HISS gives Mg on Hf's site next to a vacancy of O in monoclinic HfO2 (P21/c) (on the O site with 3 Hf neighbours at a mean 2.08 Å, net spin 0 μB at charge +2 and 1 μB at charge +1) (remark: one charge is never the lowest (negative U); such values missed their lab check) a vertical photoluminescence energy for electron capture at charge +2 of 0.45 eV.

r2SCAN predicts that a Sc_Ti center in anatase (titanium(IV) oxide) (μ_tot(q = +1) = 0 μB, μ_tot(q = 0) = 1 μB) (remark: the same atoms are lower as another defect; the spin is unsure; may be a broken-symmetry spin state; such energies were too low in their lab check) has a vertical photoluminescence energy for electron capture at charge +1 of 1.51 eV.